First-principles data

BaSn5 (#191), Ge_Sn (4-fold site), 6.67% Ge
functional: DFT-PBEsol
density of states within about 0.4 eV of the Fermi level: 0.476 states/eV per atom

SiGe5N8 (#6), Si_Ge^0 (site 2 of 5), 28-atom cell, from the pure elements
functional: MACE-MPA-0 (machine-learned potential)
defect formation energy: -2.29 eV

Hf2Mo2CN (#65), (100) facet, 13.9 Å film
functional: DFT-PBEsol
surface energy: 2.35 J/m2

Ti2HfCN2 (#71)
functional: MACE-MPA-0 (machine-learned potential)
lowest optical phonon at the zone centre (negative if imaginary): 156.5 cm⁻¹

YRh2Ge2 (#139), (100) facet, 8.2 Å film
functional: DFT (r2SCAN)
surface energy: 1.74 J/m2

langasite-type Ba3Zn3P2TeO14, Ge_P, 1 in 4
functional: DFT-PBE
substitution energy: 4.84 eV

HfZrCo2Ni2Si4 (#12)
functional: DFT (r2SCAN)
mean distance from Hf to its 16 nearest neighbours: 2.956 Å
mean distance from Zr to its 16 nearest neighbours: 2.956 Å

Ni (Fm-3m), (001) surface, 6.9 Å film
functional: EAM (force field)
surface energy: 1.87 J/m2
observed: Ni (Fm-3m): mean surface energy = 1.94 J/m² (at melting point, in vacuum, zero creep)